DFT results

r2SCAN with a full core hole gives an O atom (neighbours In at 2.03 Å (which has 4 O), In at 2.14 Å (4 O), In at 2.17 Å (6 O); 2.0 Å from the defect) at an O vacancy (charge +2; the missing O was bonded to 4 In; nearest metals In at 2.2 Å, In at 2.2 Å, In at 2.7 Å, In at 3.4 Å and In at 3.7 Å) in a-InGaZnO (In:Ga:Zn = 4:1:1) (remark: such values missed their lab check; a learned potential made the glass; includes a lasting rearrangement of the glass) an O K-edge NEXAFS onset shift referenced to the same atom without the defect of 0.01 eV and an E$_{centroid}$(with defect) − E$_{centroid}$(without defect) for the same atom's O K-edge absorption of -0.28 eV.

r2SCAN with a full core hole gives an O atom (neighbours Ga at 1.82 Å (which has 4 O), Ga at 1.87 Å (3 O), Zn at 2.04 Å (5 O); 3.13 Å from the defect) at an O vacancy (charge 0; the missing O was bonded to 1 Ga and 2 Zn; nearest metals Ga at 1.6 Å, Zn at 1.7 Å, Zn at 1.8 Å, In at 3.0 Å and Ga at 3.4 Å) in amorphous In-Ga-Zn oxide (In:Ga:Zn = 5:1:3) (remark: such values missed their lab check; a learned potential made the glass) an O K-edge NEXAFS onset shift referenced to the same atom without the defect of -1.09 eV and an E$_{centroid}$(with defect) − E$_{centroid}$(without defect) for the same atom's O K-edge absorption of 0.21 eV.

LAK with a full core hole on r2SCAN geometries predicts that an O atom (neighbours Ga at 1.84 Å (which has 4 O), Zn at 2.01 Å (3 O), Zn at 2.10 Å (4 O), In at 2.21 Å (6 O); 3.74 Å from the defect) at an O vacancy (charge +2; the missing O was bonded to 3 In and 1 Zn; nearest metals In at 2.1 Å, In at 2.2 Å, Zn at 2.4 Å, In at 2.8 Å and Zn at 3.5 Å) in a-InGaZnO (In:Ga:Zn = 1:1:2) (remark: such values missed their lab check; a learned potential made the glass; includes a lasting rearrangement of the glass) has an O K-edge NEXAFS onset shift referenced to the same atom without the defect of -0.24 eV and an E$_{centroid}$(with defect) − E$_{centroid}$(without defect) for the same atom's O K-edge absorption of 0.23 eV.

r2SCAN with a full core hole gives an O atom (of a hydroxyl; neighbours Ga at 1.86 Å (which has 4 O), Zn at 2.04 Å (4 O), Zn at 2.48 Å (5 O); H at 0.985 Å; 0.99 Å from the defect) at interstitial H (charge +1; as a hydroxyl; nearest metals Zn at 2.3 Å, Ga at 2.5 Å, Zn at 2.6 Å, Ga at 2.7 Å and Zn at 3.4 Å) in InGaZnO$_4$ in the amorphous state (remark: such values missed their lab check; a learned potential made the glass) an O K-edge NEXAFS onset shift referenced to the same atom without the defect of 2.01 eV and an E$_{centroid}$(with defect) − E$_{centroid}$(without defect) for the same atom's O K-edge absorption of 0.79 eV.

r2SCAN with a full core hole predicts that an O atom (neighbours Ga at 1.83 Å (which has 4 O), In at 2.12 Å (5 O), In at 2.14 Å (6 O); 3.62 Å from the defect) at an O vacancy (charge 0; the missing O was bonded to 2 In and 1 Ga; nearest metals Ga at 1.6 Å, In at 2.0 Å, In at 2.6 Å, In at 2.9 Å and In at 3.7 Å) in amorphous In-Ga oxide (In:Ga = 3:1) (remark: such values missed their lab check; a learned potential made the glass) has an O K-edge NEXAFS onset shift referenced to the same atom without the defect of -0.25 eV and an E$_{centroid}$(with defect) − E$_{centroid}$(without defect) for the same atom's O K-edge absorption of 0.34 eV.

LAK with a full core hole on r2SCAN geometries gives an O atom (neighbours In at 2.05 Å (which has 5 O), In at 2.09 Å (5 O), In at 2.17 Å (5 O); 2.78 Å from the defect) at an O vacancy (charge +2; the missing O was bonded to 4 In; nearest metals In at 2.1 Å, In at 2.2 Å, In at 2.9 Å, In at 3.0 Å and In at 3.9 Å) in In$_2$O$_3$ in the amorphous state (remark: such values missed their lab check; a learned potential made the glass) an O K-edge NEXAFS onset shift referenced to the same atom without the defect of -0.11 eV and an E$_{centroid}$(with defect) − E$_{centroid}$(without defect) for the same atom's O K-edge absorption of 0.07 eV.

r2SCAN with a full core hole gives an O atom (neighbours Zn at 1.93 Å (which has 4 O), Zn at 1.98 Å (4 O), Zn at 2.00 Å (4 O), In at 2.11 Å (5 O); 2.29 Å from the defect) at an O vacancy (charge +2; the missing O was bonded to 1 Ga and 3 Zn; nearest metals Ga at 1.8 Å, Zn at 2.0 Å, Zn at 2.2 Å, Zn at 2.7 Å and In at 3.6 Å) in a-InGaZnO (In:Ga:Zn = 2:1:2) (remark: such values missed their lab check; a learned potential made the glass) an O K-edge NEXAFS onset shift referenced to the same atom without the defect of 0.14 eV and an E$_{centroid}$(with defect) − E$_{centroid}$(without defect) for the same atom's O K-edge absorption of -0.24 eV.

LAK with a full core hole on r2SCAN geometries predicts that an O atom (neighbours Ga at 1.84 Å (which has 4 O), Ga at 2.01 Å (5 O), In at 2.08 Å (6 O); 2.77 Å from the defect) at an O vacancy (charge +2; the missing O was bonded to 2 In and 1 Ga; nearest metals In at 2.1 Å, In at 2.4 Å, Ga at 2.6 Å, Ga at 3.6 Å and In at 3.7 Å) in a-InGaO (In:Ga = 1:1) (remark: such values missed their lab check; a learned potential made the glass; includes a lasting rearrangement of the glass) has an O K-edge NEXAFS onset shift referenced to the same atom without the defect of -0.56 eV and an E$_{centroid}$(with defect) − E$_{centroid}$(without defect) for the same atom's O K-edge absorption of -0.06 eV.

LAK with a full core hole on r2SCAN geometries predicts that an O atom (neighbours Zn at 1.95 Å (which has 5 O), In at 2.04 Å (5 O), In at 2.12 Å (6 O); 2.78 Å from the defect) at an O vacancy (charge 0; the missing O was bonded to 4 In; nearest metals In at 2.2 Å, In at 2.2 Å, In at 2.4 Å, In at 2.4 Å and In at 3.1 Å) in a-InGaZnO (In:Ga:Zn = 4:2:3) (remark: such values missed their lab check; a learned potential made the glass) has an O K-edge NEXAFS onset shift referenced to the same atom without the defect of -1.00 eV and an E$_{centroid}$(with defect) − E$_{centroid}$(without defect) for the same atom's O K-edge absorption of 0.11 eV.

LAK with a full core hole on r2SCAN geometries gives an O atom (neighbours Ga at 1.83 Å (which has 4 O), Zn at 2.05 Å (4 O), Zn at 2.20 Å (4 O), In at 2.24 Å (5 O); 3.28 Å from the defect) at an O vacancy (charge +2; the missing O was bonded to 1 Ga and 3 Zn; nearest metals Zn at 2.1 Å, Zn at 2.4 Å, Ga at 2.5 Å, Ga at 2.9 Å and Zn at 3.2 Å) in a-InGaZnO (In:Ga:Zn = 1:3:6) (remark: such values missed their lab check; a learned potential made the glass; the structure isn't a minimum in HSE06; includes a lasting rearrangement of the glass) an O K-edge NEXAFS onset shift referenced to the same atom without the defect of 0.12 eV and an E$_{centroid}$(with defect) − E$_{centroid}$(without defect) for the same atom's O K-edge absorption of -0.05 eV.

r2SCAN with a full core hole predicts that an O atom (of a hydroxyl; neighbours In at 2.22 Å (which has 5 O), In at 2.28 Å (6 O), In at 2.42 Å (5 O); H at 0.973 Å; 0.97 Å from the defect) at interstitial H (charge +1; as a hydroxyl; nearest metals In at 2.6 Å, In at 2.8 Å, In at 2.9 Å, In at 3.0 Å and Ga at 3.1 Å) in a-InGaZnO (In:Ga:Zn = 2:2:1) (remark: such values missed their lab check; a learned potential made the glass) has an O K-edge NEXAFS onset shift referenced to the same atom without the defect of 2.03 eV and an E$_{centroid}$(with defect) − E$_{centroid}$(without defect) for the same atom's O K-edge absorption of 0.82 eV.

r2SCAN with a full core hole gives an O atom (neighbours In at 2.02 Å (which has 5 O), In at 2.04 Å (5 O), In at 2.15 Å (4 O); 3.19 Å from the defect) at an O vacancy (charge 0; the missing O was bonded to 2 In and 1 Ga; nearest metals In at 1.7 Å, In at 1.8 Å, Ga at 2.2 Å, In at 3.6 Å and Zn at 3.8 Å) in a-InGaZnO (In:Ga:Zn = 10:1:1) (remark: such values missed their lab check; a learned potential made the glass; it may ionize in a larger cell) an O K-edge NEXAFS onset shift referenced to the same atom without the defect of -0.57 eV and an E$_{centroid}$(with defect) − E$_{centroid}$(without defect) for the same atom's O K-edge absorption of 0.04 eV.

r2SCAN with half a core hole gives an O atom (neighbours Ga at 1.86 Å (which has 5 O), Zn at 1.87 Å (4 O), In at 2.05 Å (5 O); 2.51 Å from the defect) at an O vacancy (charge +2; the missing O was bonded to 2 In and 2 Zn; nearest metals Zn at 2.2 Å, Zn at 2.4 Å, In at 2.5 Å, In at 2.7 Å and Ga at 2.9 Å) in a-InGaZnO (In:Ga:Zn = 2:1:1) (remark: such values missed their lab check; a learned potential made the glass; includes a lasting rearrangement of the glass) an O K-edge NEXAFS onset shift referenced to the same atom without the defect of 0.32 eV and an E$_{centroid}$(with defect) − E$_{centroid}$(without defect) for the same atom's O K-edge absorption of 0.25 eV.

LAK with a full core hole on r2SCAN geometries gives an O atom (of a hydroxyl; neighbours Zn at 2.03 Å (which has 4 O), In at 2.25 Å (6 O), In at 2.33 Å (6 O); H at 0.971 Å; 0.97 Å from the defect) at interstitial H (charge +1; as a hydroxyl; nearest metals Zn at 2.4 Å, Zn at 2.6 Å, In at 2.7 Å, In at 2.9 Å and Zn at 3.0 Å) in a-InGaZnO (In:Ga:Zn = 5:1:6) (remark: such values missed their lab check; a learned potential made the glass) an O K-edge NEXAFS onset shift referenced to the same atom without the defect of 1.95 eV and an E$_{centroid}$(with defect) − E$_{centroid}$(without defect) for the same atom's O K-edge absorption of 0.86 eV.

r2SCAN with half a core hole predicts that an O atom (neighbours Zn at 1.92 Å (which has 4 O), Zn at 2.00 Å (4 O), Zn at 2.01 Å (4 O), Zn at 2.05 Å (4 O); 2.42 Å from the defect) at an O vacancy (charge +2; the missing O was bonded to 1 Ga and 3 Zn; nearest metals Zn at 2.2 Å, Zn at 2.4 Å, Ga at 2.4 Å, Zn at 2.6 Å and Ga at 3.1 Å) in a-InGaZnO (In:Ga:Zn = 1:1:4) (remark: such values missed their lab check; a learned potential made the glass) has an O K-edge NEXAFS onset shift referenced to the same atom without the defect of -0.02 eV and an E$_{centroid}$(with defect) − E$_{centroid}$(without defect) for the same atom's O K-edge absorption of -0.29 eV.

r2SCAN with half a core hole predicts that an O atom (neighbours Ga at 1.87 Å (which has 4 O), In at 2.11 Å (5 O), In at 2.22 Å (6 O), In at 2.58 Å (4 O); 2.07 Å from the defect) at an O vacancy (charge 0; the missing O was bonded to 3 In and 1 Ga; nearest metals In at 1.3 Å, Ga at 2.0 Å, In at 2.4 Å, In at 2.5 Å and Zn at 3.1 Å) in a-InGaZnO (In:Ga:Zn = 1:2:1) (remark: such values missed their lab check; a learned potential made the glass) has an O K-edge NEXAFS onset shift referenced to the same atom without the defect of -0.21 eV and an E$_{centroid}$(with defect) − E$_{centroid}$(without defect) for the same atom's O K-edge absorption of -0.06 eV.